near-interface C_O after H addition in a stack of amorphous Al2O3 on (001)-oriented bixbyite In2O3, 6.2 Å into the bixbyite In2O3 from interface 1 by hybrid DFT (HSE06) (remark: one site in one model; shallow levels aren't counted; the passivant doesn't stay bonded at the defect; includes a wider rearrangement of the stack; its depth differs with its charge) → energetically favoured defect charge with the Fermi level at the VB edge of bixbyite-type In2O3 7 e, most stable charge state for E_F at the bixbyite In2O3 CBM -1 e
a-InGaZnO4 (low density, 4.75 g/cc), O atom (bonded to 1 In, 1 Ga and 1 Zn; 3.73 Å from the defect) at two interstitial H from a split H2 (charge 0; as one H on metal and a hydroxyl; the metals nearest to either H are Zn at 1.9 Å, In at 1.9 Å, Ga at 2.4 Å, In at 2.5 Å and Zn at 3.2 Å) by DFT (r2SCAN) (remark: not checked against measurements; a learned potential made the glass; with the core hole its sign may differ) → initial-state ΔBE(O 1s) vs. the O mean in the defect-free film 0.27 eV, initial-state contribution to the O 1s binding energy shift, referenced to the same atom with no defect present 0.42 eV
wurtzite aluminum nitride, (Sc_Al + Zr_Al) complex, charge -1, spin 1, about Cs symmetry, nucleus: Al with 4 N at 1.84 to 1.90 Å, 3.19 Å from the atom with the most spin, mean of 2 alike by r2SCAN on HSE06 geometries (remark: the isotropic part lacks core polarization) → ²⁷Al Fermi contact coupling A_iso 3.44 MHz, b(²⁷Al) = (A_∥ − A_iso)/2 0.40 MHz
wurtzite zinc(II) oxide, Ir_Zn by DD-RSH-CAM (remark: spin-orbit coupling matters here, and is left out; less sure for a partly filled d or f shell; the host's gap may be too wide) → (+2/+1) defect level below the bottom of the conduction band 1.60 eV, (+1/0) defect level below the bottom of the conduction band 0.82 eV
bare TiN(100) slab, one impact of a neutral 35 eV Ar atom, incident along the normal, on a line that passes 1.08 Å from N at the top and 1.12 Å from Ti 0.2 Å below the top, slab at 0 K, depths below the host's highest atom, negative above it by r2SCAN molecular dynamics (remark: one trajectory, not a mean) → kinetic energy of the substrate at t = 30.2 fs 11.28 eV, kinetic energy of the substrate at t = 50.6 fs 13.49 eV, kinetic energy of the substrate at t = 104.2 fs 9.92 eV, kinetic energy of the substrate at t = 135.1 fs 13.61 eV, kinetic energy of the substrate at t = 149.7 fs 15.13 eV, kinetic energy of the substrate at t = 178.3 fs 12.65 eV
4H-silicon carbide, (B_C + Mg_Si) complex, on the quasi-cubic site of C and the quasi-cubic site of Si, net spin 0 μB at charge -1 and 1 μB at charge -2, in a metastable form at charge -1 by r2SCAN + one-dimensional multiphonon theory with HSE06 coupling (remark: other routes probably dominate; depends on where the coupling is taken; such values missed their lab check badly, and real capture can be far faster) → direct nonradiative multiphonon hole capture cross section at T = 300 K, initial charge state -2 1.3e-20 cm²
a layer of atomic O on the Ru(10-11) surface, 10.6 O atoms/nm² by RPBE on rescaled rev-vdW-DF2 geometries (remark: the same calculation in rev-vdW-DF2 missed its lab check on pure metals) → mean E_ads per O from H2O(g) with release of H2(g), negative for exothermic adsorption 0.22 eV
fluorinated monoclinic HfO2(001) surface with 7.6 bridging F atoms per nm², surface O atom (bonded to H and 2 Hf; 0.1 Å below the adsorbate-free surface's top heavy atom) beside reacted HBr (split into Br (on Hf) and H (on O)), coverage 0.95 per nm² by PBEsol ΔSCF on r2SCAN+rVV10 geometries (remark: its lab check passed, but had no case like this; one of several forms of this termination; the surface is metastable, as it has a lower form; other products may be lower) → O 1s BE (vs. E_vac of the adsorbate-free surface, one-point calibration to experiment) 537.80 eV, O 1s core-level shift with respect to the substrate line 1.28 eV
parallel-stacked MoSi2N4 bilayer on the sliding path from AbBcBbA BcCaCcB to AbBcBbA CaAbAaC stacking, at -2% biaxial strain, sites lettered from the bottom, anions in capitals by rev-vdW-DF2 (remark: not checked against measurements) → formation energy of a shear domain wall within the FK model 1.444 eV/nm, γ_DW (tensile, Frenkel-Kontorova) 2.471 eV/nm, width of a tensile stacking boundary according to the Frenkel-Kontorova model 13.60 nm
gaseous tetrahydrofuran (THF), C atom (bonded to 2 H and 2 C; one of 2 alike), isolated molecule by CCSD(T) with a fixed core hole on r2SCAN+rVV10 geometries → C 1s BE shift from C with 4 bonded H neighbors in CH4 vapor -0.05 eV
nickel monoaluminide (NiAl) (space group Pm-3m, No. 221), one excess Al atom, having taken the site of one Ni, which it pushed off by DFT (r2SCAN) (remark: a host atom left its site as it relaxed; may depend on the cell's size) → ΔV_rel, 216-site supercell 26.4 Å^3, minimum interatomic distance between the defect atom and Ni 2.25 Å, Bader charge of the Al defect atom 0.93 e
beta-gallia (space group C2/m, No. 12), (Ca_Ga + F_O) complex, charge +1, spin 1/2, on the O site with 3 Ga at a mean 1.91 Å and the Ga site with 6 O at a mean 2.00 Å, about C1 symmetry, nucleus: Ga with 4 O at 1.80 to 1.90 Å, 1.9 Å from the atom with the most spin by r2SCAN on HSE06 geometries (remark: the isotropic part lacks core polarization; in a test radical the isotropic part was over 25% off the all-electron value) → Fermi contact term for ⁶⁹Ga -74.0 MHz, Ga-69 dipolar hyperfine constant A_dip (A∥ = A_iso + 2A_dip) 1.64 MHz
gaseous TiCl2(NMe2)2, name: dichlorobis(dimethylamido)titanium by binary-encounter-Bethe (BEB) theory on G0W0 levels//ωB97X-D3(BJ) (remark: not checked against measurements) → maximum total electron-impact ionization cross section 27.7 Å², electron energy at the ionization cross section maximum 73 eV
non-crystalline In–Ga–Zn oxide with [In]:[Ga]:[Zn] = 1:3:6, Zn atom (bonded to 4 O; 3.68 Å from the defect) (the lower in coupling of 2 such) at an O vacancy with one H 4.2 Å away (charge -1; as H on metal; the missing O was bonded to 1 Ga and 3 Zn; the metals nearest to the vacant site are Zn at 1.4 Å, Zn at 1.4 Å, Zn at 1.6 Å, Zn at 3.4 Å and Zn at 3.4 Å) by DFT (r2SCAN) (remark: such values missed their lab check; a learned potential made the glass; metals trap two of the electrons, and in HSE06 such forms are almost never as stable as charge +1) → ⁶⁷Zn quadrupole coupling C_Q (eQV_zz/h) 19.5 MHz, electric field gradient asymmetry parameter 0.34
Mn replacing Al at the coincidence heterointerface of RuAl(110) and the N-terminated (111) face of TiN, substituting for Al 3.0 Å from the interface plane, one solute atom per 1.64 nm², matched at 13:21 surface cells, rotated by 11.3°, TiN strained by 1.7% and -1.2% by DFT (r2SCAN) (remark: not checked against measurements; an idealized interface, with no sites tried inside the TiN) → energy of the segregated solute minus that of the solute on a substitutional site in bulk RuAl -0.12 eV
gas-phase formation of Sn(CH3)2(NH2)2 and CH4 from Sn(CH3)3(NH2) and NH3 by protonolysis by transition-state theory with Eckart tunneling on PW6B95-D3(BJ)//ωB97X-D3(BJ) (remark: the same calculation in ωB97M-V missed its lab check on rates) → log10 rate constant (cm3 molecule-1 s-1, 100 °C, high-P limit) -36.3, log10 rate constant (cm3 molecule-1 s-1, 200 °C, high-P limit) -31.5, log10 rate constant (cm3 molecule-1 s-1, 300 °C, high-P limit) -28.3, log10 rate constant (cm3 molecule-1 s-1, 400 °C, high-P limit) -26.1
NH3* → NH2* + H* on Rh(111) precovered with 3.0 PF3/nm², 1.01 nm² cell by RPBE//rev-vdW-DF2 (remark: any barrier to entering the layer is left out) → E_TS − E(gas-phase reactant) 0.88 eV
clean In2O3(111) (bixbyite, space group Ia-3), Ti atom (in Cl3Ti; bonded to 3 Cl, and to 3 O of the surface) of reacted TiCl4 (split into Cl3Ti (on In and O) and Cl (on In)), coverage 0.56 per nm² by PBEsol ΔSCF on r2SCAN+rVV10 geometries (remark: not checked against measurements; other products may be lower; less sure, as electrons probably drifted into a level that the hole pulls down; less sure for a transition metal in a compound) → Ti 2p3/2 BE shift from Ti with 4 bonded Cl neighbors in TiCl4 vapor -1.93 eV
Ga-Zn-O in the amorphous phase (Ga:Zn at. ratio 2:1), O atom (bonded to 2 Ga and 2 Zn; 3.28 Å from the defect) at interstitial H (charge -1; as H on metal; nearest metals Zn at 1.6 Å, Ga at 1.9 Å, Ga at 2.9 Å, Ga at 2.9 Å and Ga at 3.0 Å) by LAK on r2SCAN geometries (remark: such values missed their lab check; a learned potential made the glass; usually not the lowest form at this charge) → ¹⁷O quadrupole coupling C_Q (eQV_zz/h) 1.83 MHz
m-zirconium oxide, (F_O + F_i) complex, charge +1, spin 1/2, on the O site with 3 Zr at a mean 2.09 Å, about C1 symmetry, nucleus: Zr with 7 O at 2.06 to 2.32 Å and 1 F at 2.18 Å, 2.24 Å from the atom with the most spin by r2SCAN on HSE06 geometries → ⁹¹Zr quadrupole coupling constant C_Q -24.7 MHz, local spin population from Voronoi analysis -0.005 electrons
(Dy, H) co-doped anatase TiO2 (1 Dy_Ti + 1 H_i in 16 f.u.), lowest arrangement found, stress-free, space group Pm, the ideal anatase cell's axes a ≤ b by DFT (PBEsol) (remark: the same calculation in r2SCAN+rVV10 missed its lab check; functionals disagree on whether it's polar) → ω_soft (E ∥ a) 235 cm⁻¹, frequency of the soft mode polarized along b 227 cm⁻¹, wavenumber of the soft transverse optical phonon polarised along c 269 cm⁻¹, soft-mode fraction of the ionic dielectric constant along a 0.50, fraction of the b-axis ionic permittivity due to the soft mode 0.11, fraction of the c-axis ionic permittivity due to the soft mode 0.14
wurtzite gallium(III) nitride (space group P63mc, No. 186), (Ca_Ga + Li_i) complex, charge 0 by DFT (r2SCAN) → Ga Bader charge averaged over 3 atoms located 3.8 Å from the center of the defect 1.57 e, net atomic charge from Bader analysis for one N atom 4.3 Å from the center of the defect -1.63 e
zirconium orthosilicate (ZrSiO4) (space group I41/amd, No. 141), vanadium replacing zirconium by hybrid DFT (HSE06) (remark: this method missed its lab check) → most positive stable charge 1 e, lower end of the stable charge-state range -2 e
ordered Hf0.5Zr0.5O2 (space group Pc, No. 7), (W_Hf + O_i) complex, polar orthorhombic phase, Hf and Zr in alternate (001) planes, charge -2, spin 1, about C1 symmetry by DD-PBE0 on HSE06 geometries → combined contribution of all hafnium atoms to the net spin magnetisation 0.03 electrons, combined contribution of all oxygen atoms to the net spin magnetisation 0.41 electrons, combined contribution of all tungsten atoms to the net spin magnetisation 1.52 electrons, combined contribution of all zirconium atoms to the net spin magnetisation 0.05 electrons